We ran Boltzmann equation in r²SCAN+U on spinel manganese ferrite (Fd3̄m) and found that its coherence fraction κC/κL at room temperature (r2SCAN+U, BTE) is 3.04 % and its mode-averaged phonon linewidth normalized by frequency at room temperature in r2SCAN with a Hubbard U correction is 1.9 %.
We ran Boltzmann equation in r²SCAN+U on MoNa₃O₄ (Pmn2₁) and found that its coherence fraction κC/κL at room temperature (r2SCAN+U, BTE) is 12.96 % and its average frequency-normalised phonon broadening at room temperature from r2SCAN+U Boltzmann transport calculations is 3.27 %.